Crystal & Space group & Functional & Result \\
\hline
LaPtGeSi₂ & P4/nmm, No. 129 & r2SCAN & calculated density 8.07 g/cm³; energy of cohesion 5.32 eV/atom; total density of states (TDOS) at E_F 0.221 per eV per atom \\
RbAl(SO4)2 & P-3m1 & r2SCAN & calculated density 2.93 g/cm³; decomposition energy (negative if stable) 34 meV/atom; energy of cohesion 4.78 eV/atom \\